Computed values

Task: estimate the vdW-DF2 result for atomic F adsorbed on Mo(110), with half a layer of O in threefold hollows (2×1) (coverage 0.89 per nm²) (remark: not checked against measurements).
Answer: electronic adsorption energy ΔE_ads, exothermic negative -4.62 eV and E(adsorbate/surface) − E(surface) − ½E(F2) -3.70 eV

Q: What does r²SCAN give for a H–Na defect pair (H(i)–Na(Zn)) in zinc oxide (charge 0, Cs symmetry, local vibrational mode: the 3rd highest of 4, a bend or wag of H across its bond to O)?
A: The deuterium isotopic shift Δν in the harmonic approximation (D substituted for the defect H) is -218.4 cm-1 and the H/D wavenumber ratio in the harmonic approximation on deuteration of the defect is 1.352.

Q: What does DD-RSH-CAM give for substitutional Cu on the Hf site in hafnium oxide in P4_2/nmc (remark: this charge state isn't settled)?
A: The shortest Cu–O separation, defect charge +7 is 1.78 Å, the Cu dopant offset from the lattice site at q = +7 is 0.96 Å, the shortest Cu–O separation, defect charge +6 is 1.79 Å, the Cu dopant offset from the lattice site at q = +6 is 0.85 Å, the shortest Cu–O separation, defect charge +1 is 1.91 Å and the Cu dopant offset from the lattice site at q = +1 is 0.31 Å.

Q: What does r²SCAN on HSE06 geometries give for C at an interstitial site in α-quartz silica (charge -1, spin 1/2, about C1 symmetry, nucleus: O with 2 Si at 1.61 to 1.63 Å, 2.87 Å from the atom with the most spin, the lower in isotropic coupling's size of 2 such) (remark: in a test radical the isotropic part was over 25% off the all-electron value)?
A: The a_iso(¹⁷O) is -4.22 MHz and the ¹⁷O dipolar hyperfine coupling T (A∥ = a_iso + 2T) is -1.75 MHz.

Task: estimate the r²SCAN+rVV10//rev-vdW-DF2 result for Ni(Me-amd)2 adsorbed on Ni-terminated δ-Ni2Si(100) (axes b < a < c) (Me-amd: N,N'-dimethylacetamidinate) (remark: the same calculation in rev-vdW-DF2 missed its lab check on binding energies).
Answer: Gibbs free energy change on adsorption (harmonic) at 200 °C and 10 Pa -2.88 eV, Gibbs free energy change on adsorption (harmonic) at 300 °C and 10 Pa -2.52 eV and Gibbs free energy change on adsorption (harmonic) at 400 °C and 10 Pa -2.17 eV

Task: estimate the r²SCAN+rVV10 result for initially clean anatase TiO2(101) after substitution of 2.6 O atoms per nm², each by 2 F (simulation cell with a 1.16 nm² cross-section parallel to the surface).
Answer: valence band maximum of the slab relative to vacuum -8.77 eV and CBM of the slab vs. vacuum -6.02 eV

Task: estimate the r²SCAN on HSE06 geometries result for substitutional Ir on the Ga site in IGZO in P2/m (Ga and Zn ordered in rows, charge +3, spin 1/2, about Cs symmetry, nucleus: Ga with 4 O at 1.85 to 1.94 Å, 3.24 Å from the atom with the most spin).
Answer: nuclear quadrupole coupling constant (NQCC) of gallium-69 15.7 MHz and N↑ − N↓ in the atom's Voronoi cell 0.000 electrons

Q: What does ωB97M-V//ωB97X-D3(BJ) give for gaseous ZrCl2(OH) (name: dichloro(hydroxo)zirconium)?
A: The Zr 4d contribution to the orbital occupied by the extra electron at the optimized anion geometry is 57 %, the Zr 5s contribution to the orbital occupied by the extra electron at the optimized anion geometry is 38 % and the root-mean-square orbital radius r_rms of the excess electron (relaxed anion) is 2.0 Å.

Q: What does HSE06 (partly with r²SCAN force constants) + T-matrix and Boltzmann transport give for oxygen vacancies in monoclinic gallium oxide (1×10²⁰ cm⁻³ neutral defects on three-coordinate oxygen sites bonded to two octahedral gallium atoms) (remark: the same calculation in r2SCAN missed its lab check; the longest shear waves are probably too slow; a lower structure may have been missed; this charge state may not be the stable one)?
A: The average inverse phonon lifetime due to defects at 1 THz is 11 ns⁻¹.

Q: What does scalar-relativistic r²SCAN give for a two-atom system of uncharged Ca and Os in free space (most stable electronic state found, plus sign indicates excess positive charge on the Os side)?
A: The dipole moment with the atoms 0.7 Å apart is -0.84 D, the dipole moment with the atoms 0.8 Å apart is -0.52 D, the dipole moment with the atoms 0.9 Å apart is 0.51 D, the dipole moment with the atoms 1 Å apart is 1.07 D, the dipole moment with the atoms 1.1 Å apart is 1.00 D and the dipole moment with the atoms 1.2 Å apart is 0.53 D.

Q: What does RPBE//rev-vdW-DF2 give for Ni(CO)2 adsorbed on the (010) surface of NiSi with mixed Ni/Si termination (lattice parameters b < a < c) (remark: the same calculation in rev-vdW-DF2 missed its lab check)?
A: The E_f (vs. Ni(s), CH4(g), H2O(g), H2(g)) is 3.05 eV.

Task: estimate the r²SCAN result for the Σ3 (110) twist grain boundary in diamond-cubic Ge (remark: not checked against measurements).
Answer: grain boundary energy 0.646 J/m2 and BFV (boundary free volume per unit area) 0.15 Å

Task: estimate the ωB97M-V/C-PCM//B3LYP-D4 result for the aqueous oxidation of the Ge-Si bond of Ge(SiH3)(OH)2-SiH3 (a cluster model of SiGe) by peracetic acid with HF (multi-step oxidation pathway, 3 extra explicit waters, 1 mol L⁻¹ pre-associated etchant) (remark: this method missed its lab check; the change with temperature is unreliable; ωB97M-V's barriers for Ge and SiGe are far above those from measured etch rates).
Answer: common logarithm of the transition-state theory (TST) rate per bond per second with 1 molar pre-associated etchant at 80 °C -1.3

Q: What does r²SCAN-D4//PBE0-D3(BJ) give for the gas-phase reaction CH3CHCO → CH2CHCO + H (remark: not checked against measurements)?
A: The heat of reaction, ΔH, at 298 K is 352.9 kJ mol⁻¹.

Q: What does r²SCAN give for an O atom (bonded to 4 Zn; 3.41 Å from the defect) at interstitial H (charge -1; as H on metal; nearest metals Zn at 1.6 Å, Zn at 1.9 Å, Zn at 2.4 Å, Zn at 2.4 Å and Zn at 2.9 Å) in amorphous InZnO_x (In/Zn = 1/5) (remark: not checked against measurements; a learned potential made the glass; usually not the lowest form at this charge; without the cell's charged background, about 0.2 eV higher per unit of positive charge; with the core hole its sign may differ)?
A: The O 1s XPS binding energy shift (initial-state approximation) referenced to the mean of all O sites in the defect-free film is 0.14 eV and the initial-state oxygen 1s core-electron binding energy minus that of the same atom without the defect is -0.03 eV.

Task: estimate the RPBE//r²SCAN+rVV10 result for the reaction SiMe2(NMe2)2 → SiMe2(NMe2)* + NMe2* (SiMe2(NMe2)2 = bis(dimethylamino)dimethylsilane) on Cu(111) (clean surface) (cell footprint 0.88 nm²) (remark: r2SCAN+rVV10 missed its lab check on barriers; a lower path may exist; crowded by its periodic images).
Answer: energy barrier with respect to the adsorbed state 1.69 eV and TS energy relative to separated reactants 2.91 eV

Task: estimate the GGA-PBEsol result for Gd,F-codoped polar orthorhombic ZrO2 (Pca2₁) with Gd on 12.5% of cation sites and F on 6.25% of anion sites (fully relaxed Zr28Gd4O60F4 supercell, one special quasi-random structure) (remark: not checked against measurements).
Answer: isotropic aggregate bulk modulus, (K_V + K_R)/2 198 GPa and shear modulus G (VRH) 93 GPa

Q: What does r²SCAN-D4//ωB97X-D3(BJ) give for the gas-phase dissociation MoO2(acac) → MoO(acac) + O (acac: acetylacetonato) (remark: not checked against measurements; a ground state's spin is unsure)?
A: The bond cleavage energy at 0 K is 6.69 eV.

Q: What does LAK on r²SCAN geometries give for a Ga atom (bonded to 6 O; 3.68 Å from the defect) at interstitial H (charge -1; as a hydroxyl; nearest metals In at 2.4 Å, In at 2.5 Å, Ga at 2.8 Å, In at 2.9 Å and In at 3.0 Å) in amorphous In-Ga oxide (In:Ga = 1:1) (remark: such values missed their lab check; a learned potential made the glass; it may ionize in a larger cell; metals trap two of the electrons, and in HSE06 such forms are almost never as stable as charge +1; includes a lasting rearrangement of the glass)?
A: The ⁷¹Ga quadrupolar coupling constant C_Q is 12.6 MHz.

Q: What does DD-PBE0 on HSE06 geometries give for a H–Si defect pair (H(i)–Si(N)) in β-silicon nitride in P6_3/m (charge +1, spin 1/2, on the N site with 3 Si at a mean 1.74 Å, about Cs symmetry, nucleus: Si with 3 N at 1.72 to 1.75 Å and 1 Si at 2.19 Å, 2.19 Å from the atom with the most spin, mean of 2 alike) (remark: this charge is never the stable one)?
A: The N↑ − N↓ in the atom's Voronoi cell is 0.032 electrons.

Task: estimate the HSE06 result for Al on Ga's site next to interstitial N in wurtzite GaN in P63mc (charge +2, spin 1/2, about C1 symmetry, nucleus: Ga with 4 N at 1.92 to 1.97 Å, 5.36 Å from the atom with the most spin) (remark: the isotropic part lacks core polarization).
Answer: Fermi contact term for ⁶⁹Ga 7.59 MHz and b(⁶⁹Ga) (axial hf term, A∥ = a + 2b) 0.81 MHz

Task: estimate the rev-vdW-DF2 result for SiH2Cl* dissociation to SiH2* + Cl* at the (110) surface of tungsten (remark: this method missed its lab check).
Answer: activation energy from the adsorbed reactant 0.31 eV

Q: What does optB88-vdW//rev-vdW-DF2 give for an adlayer of AlCl on Al-terminated Al3Ti(110) (1.4 nm² cell) (remark: not checked against measurements; at best metastable in rev-vdW-DF2; lies above a mixture of thinner and denser layers in rev-vdW-DF2)?
A: The integral adsorption energy per adsorbate at 4.3 nm⁻² (negative if bound) is -1.90 eV.

Task: estimate the RPBE on PBEsol geometries result for Mg_Ru at a basal <a>-type edge dislocation in ruthenium in P6_3/mmc (Burgers vector b = 1/3⟨11-20⟩, dislocation line ∥ ⟨1-100⟩, glide plane (0001), defect spacing along the line 9.3 Å) (remark: the same calculation in r2SCAN missed its lab check in other metals).
Answer: segregation energy to the dislocation, sign chosen so that positive means attraction 1.61 eV

Q: What does PBE0-D3(BJ)//ωB97X-D3(BJ) give for gaseous SiH2Et (name: ethyldihydridosilicon) (remark: not checked against measurements)?
A: The vertical ionization potential is 8.11 eV, the adiabatic ionization energy is 7.10 eV, the vertical electron affinity is 0.58 eV and the VDE of the anion is 1.56 eV.

Task: estimate the r²SCAN on r²SCAN+rVV10 geometries result for a surface Ir atom (bonded to 9 Ir, and to O of the adsorbate; 1.2 Å below the adsorbate-free surface's top heavy atom) beside reacted HCHO (split into CHO (on Ir and O) and H (on Ir)) on 0.25 ML O(fcc)/Ir(111)-(2×2) (at a coverage of 0.98/nm²) (remark: other products may be lower).
Answer: Q_Bader of Ir (ground state) 0.20 e and Bader charge on Ir in the core-hole state, including the charge of the hole 0.03 e

Q: What does HSE06 on r²SCAN geometries give for a Ga atom (bonded to 4 O and 1 H; to 5 O without the defect; 1.82 Å from the defect) at an O vacancy holding one H (charge +1; as H on metal; the missing O was bonded to 2 Ga and 1 Zn; nearest metals Ga at 1.7 Å, Ga at 1.9 Å, Zn at 2.0 Å, In at 3.2 Å and Zn at 3.4 Å) in amorphous oxide with a metal composition of In:Ga:Zn = 1:1:2 (remark: such values missed their lab check; a learned potential made the glass)?
A: The ⁷¹Ga quadrupolar coupling constant C_Q is 42.2 MHz.

Q: What does ωB97M-V//PBE0-D3(BJ) give for the gas-phase reaction BiMe3 + H2O → BiMe2(OH) + CH4 (remark: not checked against measurements)?
A: The ΔrH(298 K) is -36.8 kJ mol⁻¹, the reaction free energy at 298 K and 1 bar is -37 kJ mol⁻¹, the reaction free energy at 500 K and 1 bar is -38 kJ mol⁻¹ and the reaction free energy at 700 K and 1 bar is -37 kJ mol⁻¹.

Task: estimate the r²SCAN result for interstitial oxygen in amorphous indium zinc oxide (In:Zn = 5:1) (charge 0, as a peroxide ion, with O bonded to In at 2.16 Å, In at 2.24 Å, and O bonded to In at 2.16 Å, In at 2.28 Å) (remark: a learned potential made the glass).
Answer: O–O bond distance 1.485 Å, highest harmonic vibrational frequency of the defect atoms (host fixed) 864 cm-1 and average net Bader charge on that O -0.71 e

Task: estimate the LAK + Boltzmann transport with a constant mean free path result for IrSiTi in Pnma (relaxed using the r2SCAN functional, b the shortest axis and c the longest) (remark: the same calculation in r2SCAN missed its lab check).
Answer: 295 K Hall concentration (unsigned, from the mean Hall coefficient) 11.8 ×10²² cm⁻³ and μ_H/λ at 295 K (mean free path λ in nm) 0.295 cm² V⁻¹ s⁻¹

Q: What does r²SCAN + a Boltzmann size-effect model give for MgCuSn in F-43m ((111) top surface, current along [10-1], single crystal with fully diffuse surfaces) (remark: not checked against measurements; its bulk resistivity comes from a calculation that missed its lab check)?
A: The resistivity at 295 K for a film thickness of 5 nm is 16.9 μΩ-cm, the resistivity at 295 K for a film thickness of 10 nm is 11.4 μΩ-cm and the resistivity at 295 K for a film thickness of 20 nm is 8.51 μΩ-cm.

Task: estimate the r²SCAN+rVV10 result for SiMe2(NMe2)2 adsorbed on bare bixbyite In2O3(111) (coverage 0.56 per nm², intact).
Answer: length of the shortest adsorbate-to-surface N-In bond 2.42 Å, largest Si-N bond length change, adsorbed minus free molecule 0.103 Å, largest C-N bond length change, adsorbed minus free molecule 0.041 Å and largest Si-C bond length change, adsorbed minus free molecule -0.018 Å